Computed values

r2SCAN+rVV10 gives Zr4MgN5 (I4/m) a shear elastic modulus of 171 GPa and a modulus of elasticity of 417 GPa.
r2SCAN gives Zn16PdTh2 (R3m) a shear elastic modulus of 62 GPa and a modulus of elasticity of 155 GPa.
r2SCAN predicts that Ni5Rh6 (P-1) has a shear elastic modulus of 111 GPa and a modulus of elasticity of 287 GPa.
r2SCAN predicts that Ba2InO3Br (P4/nmm) has a shear elastic modulus of 33 GPa and a modulus of elasticity of 82 GPa.
r2SCAN predicts that β1-Cu3Al (Fm-3m) has a shear elastic modulus of 43 GPa and a modulus of elasticity of 118 GPa. When Cu3Al (bcc, Im-3m) is measured, the Young's modulus is 81.4 GPa (polycrystal, 873 K).
r2SCAN predicts that Co2Ca2Br (P63/mmc) has a shear elastic modulus of 26 GPa and a modulus of elasticity of 66 GPa.
r2SCAN gives BaSeO4 (I41/a) a shear elastic modulus of 24 GPa and a modulus of elasticity of 64 GPa.
r2SCAN gives Pb2NbTi3C2 (P3m1) a shear elastic modulus of 67 GPa and a modulus of elasticity of 171 GPa.